Simulation summary

Task: estimate the LAK with a full core hole on r2SCAN geometries result for an O atom (neighbours Ga at 1.92 Å (which has 4 O), Zn at 1.94 Å (4 O), Ga at 1.98 Å (5 O), In at 2.63 Å (5 O); 3.35 Å from the defect) at an O vacancy (charge 0; the missing O was bonded to 2 In and 1 Ga; nearest metals Ga at 1.4 Å, In at 1.8 Å, In at 2.3 Å, Zn at 2.7 Å and Zn at 3.4 Å) in amorphous In-Ga-Zn-O (In:Ga:Zn = 4:2:3) (1 eV broadening, energy scale calibrated to ZnO's measured peak) (remark: not checked against measurements; a learned potential made the glass).
Answer: peak cross-section of the O K-edge absorption (1st of 2 peaks) 1.16 Mb and peak cross-section of the O K-edge absorption (2nd of 2 peaks) 0.85 Mb

Task: estimate the r2SCAN with a full core hole result for an O atom (neighbours Ga at 1.83 Å (which has 4 O), Ga at 1.87 Å (4 O), In at 2.36 Å (6 O)) in amorphous InGaZnO4 with a low mass density of 4.75 g cm⁻³ (defect-free, quenched sample 8, rearranged to a lower form, 1 eV broadening, energy scale calibrated to ZnO's measured peak) (remark: not checked against measurements; a learned potential made the glass).
Answer: peak cross-section of the O K-edge absorption (1st of 2 peaks) 1.05 Mb and peak cross-section of the O K-edge absorption (2nd of 2 peaks) 0.63 Mb

Q: What does r2SCAN with a full core hole give for an O atom (neighbours Ga at 1.88 Å (which has 4 O), Ga at 1.96 Å (4 O), Zn at 2.15 Å (3 O), In at 2.16 Å (5 O); 2.33 Å from the defect) at an O vacancy (charge 0; the missing O was bonded to 2 In, 1 Ga and 1 Zn; nearest metals Zn at 1.7 Å, Ga at 2.0 Å, In at 2.4 Å, In at 2.6 Å and Ga at 3.2 Å) in amorphous In-Ga-Zn-O (In:Ga:Zn = 4:1:1) (1 eV broadening, energy scale calibrated to ZnO's measured peak) (remark: not checked against measurements; a learned potential made the glass)?
A: The peak cross-section of the O K-edge absorption (1st of 3 peaks) is 1.09 Mb, the peak cross-section of the O K-edge absorption (2nd of 3 peaks) is 0.95 Mb and the peak cross-section of the O K-edge absorption (3rd of 3 peaks) is 0.33 Mb.

Q: What does r2SCAN with a full core hole give for an O atom (of a hydroxyl; neighbours Zn at 1.97 Å (which has 4 O), Zn at 2.01 Å (4 O), Zn at 2.06 Å (4 O); H at 1.006 Å; 1.01 Å from the defect) at interstitial H (charge +1; as a hydroxyl; nearest metals Zn at 2.2 Å, Zn at 2.3 Å, Zn at 2.4 Å, Zn at 2.5 Å and Zn at 2.6 Å) in amorphous InZnO_x (In/Zn = 1/5) (1 eV broadening, energy scale calibrated to ZnO's measured peak) (remark: not checked against measurements; a learned potential made the glass)?
A: The peak cross-section of the O K-edge absorption (the only peak) is 1.38 Mb.

Task: estimate the r2SCAN with a full core hole result for an O atom (neighbours Ga at 1.90 Å (which has 4 O), In at 2.12 Å (6 O), In at 2.17 Å (6 O), In at 2.26 Å (6 O)) in amorphous In-Ga oxide (In:Ga = 2:1) (defect-free, quenched sample 6, 1 eV broadening, energy scale calibrated to ZnO's measured peak) (remark: not checked against measurements; a learned potential made the glass).
Answer: peak cross-section of the O K-edge absorption (1st of 3 peaks) 1.28 Mb, peak cross-section of the O K-edge absorption (2nd of 3 peaks) 1.10 Mb and peak cross-section of the O K-edge absorption (3rd of 3 peaks) 0.38 Mb

Q: What does r2SCAN with half a core hole give for an O atom (neighbours Ga at 1.86 Å (which has 4 O), Ga at 1.88 Å (4 O), Zn at 1.90 Å (3 O); 2.85 Å from the defect) at an O vacancy (charge +2; the missing O was bonded to 1 In, 1 Ga and 2 Zn; nearest metals Ga at 2.5 Å, In at 2.6 Å, Zn at 2.6 Å, Zn at 3.4 Å and Ga at 3.5 Å) in amorphous In-Ga-Zn oxide (In:Ga:Zn = 1:2:1) (1 eV broadening, energy scale calibrated to ZnO's measured peak) (remark: not checked against measurements; a learned potential made the glass)?
A: The peak cross-section of the O K-edge absorption (1st of 3 peaks) is 1.11 Mb, the peak cross-section of the O K-edge absorption (2nd of 3 peaks) is 1.03 Mb and the peak cross-section of the O K-edge absorption (3rd of 3 peaks) is 0.66 Mb.

Task: estimate the r2SCAN with a full core hole result for an O atom (neighbours Ga at 1.92 Å (which has 3 O), In at 2.13 Å (6 O), In at 2.16 Å (5 O); 3.0 Å from the defect) at an O vacancy (charge 0; the missing O was bonded to 3 In and 1 Ga; nearest metals Ga at 1.4 Å, In at 1.8 Å, In at 2.3 Å, In at 2.9 Å and Ga at 3.7 Å) in amorphous In-Ga-Zn-O (In:Ga:Zn = 3:2:1) (1 eV broadening, energy scale calibrated to ZnO's measured peak) (remark: not checked against measurements; a learned potential made the glass; the structure isn't a minimum in HSE06).
Answer: peak cross-section of the O K-edge absorption (1st of 3 peaks) 1.00 Mb, peak cross-section of the O K-edge absorption (2nd of 3 peaks) 0.75 Mb and peak cross-section of the O K-edge absorption (3rd of 3 peaks) 0.74 Mb

Task: estimate the r2SCAN with half a core hole result for an O atom (neighbours Ga at 1.96 Å (which has 4 O), Zn at 2.02 Å (4 O), Ga at 2.07 Å (4 O), Zn at 2.10 Å (4 O); 2.48 Å from the defect) at an O vacancy (charge +2; the missing O was bonded to 1 Ga and 3 Zn; nearest metals Ga at 2.1 Å, Zn at 2.3 Å, Zn at 2.4 Å, Zn at 2.5 Å and Zn at 3.2 Å) in amorphous GaZnO_x (Ga/Zn = 1/2) (1 eV broadening, energy scale calibrated to ZnO's measured peak) (remark: not checked against measurements; a learned potential made the glass).
Answer: peak cross-section of the O K-edge absorption (1st of 3 peaks) 1.13 Mb, peak cross-section of the O K-edge absorption (2nd of 3 peaks) 1.32 Mb and peak cross-section of the O K-edge absorption (3rd of 3 peaks) 0.56 Mb